First-principles data

DFT-PBEsol run on ZnPt₄Fe in P4/mmm, no. 123 finished: second-order elastic constant C13 = 187.0 GPa, second-order elastic constant C33 = 316.7 GPa, second-order elastic constant C44 = 96.82 GPa, largest atomic spin magnetic moment = 2.969 Bohr magnetons, Hill-averaged Poisson ratio = 0.336, longitudinal sound velocity vl (polycrystalline) = 4.501 km/s
HSE12s+SOC run on Hf3ZrIr4Sb4 in P-42m finished: mean atomic volume = 21.1 Å³ per atom
r²SCAN+D3(BJ) run on bismuth oxytelluride in I4/mmm, no. 139, Cl-on-O substitution (Cl_O), 1/10 substitution finished: substitution energy E_sub = 2.40 eV
DFT-PBEsol run on Al₂AuZr₂ in P4/mbm, no. 127, (100) surface plane, film thickness 16.4 Å finished: work function φ = 3.82 eV
AM05 run on BaMgAu in P-62m (remark: doubtful: it includes the strain energy of another functional's geometry) finished: ΔEf = -0.48 eV/atom
AM05 run on Hf4BC3 in Pm-3m, neutral Hf interstitial, 32-atom cell finished: DOS near EF (about ±0.4 eV) = 0.185 states/eV per atom
MACE-MPA-0 (machine-learned potential) run on BiAg₄Mg₄Sb₃ in I4mm, no. 107 finished: ΔEf = -0.21 eV/atom
DFT-r2SCAN run on RhNi4Cu15 in P4/mmm, Fe substituting for Ni (site 2 of 2), 12.5% Fe finished: DOS near EF (about ±0.4 eV) = 0.682 states/eV per atom, spin polarization P close to the Fermi level = -13.37 %, net magnetic moment of the simulation cell (spin only) = 3.601 Bohr magnetons, largest atomic spin magnetic moment = 3.161 Bohr magnetons
PET-OMat-S (machine-learned potential) run on MoTaS₄ in R3m, no. 160, Sb-on-Ta substitution (Sb_Ta), 1/4 substitution (remark: doubtful: it includes the strain energy of another functional's geometry) finished: substitution energy E_sub = 4.97 eV
DFT-PBEsol run on K3WO3F3 in R3, Cl substituting for O, 1 in 9 finished: net magnetic moment of the simulation cell (spin only) = 1 Bohr magnetons
DFT-PBEsol run on Al₂YLa in P4/mmm, no. 123 finished: mean atomic volume = 24.5 Å³ per atom
DFT-r2SCAN run on AlZnNi₄Zr₂ in P-3m1, no. 164, (10-10) surface plane, film thickness 7.0 Å finished: computed band-gap energy = 0.00 eV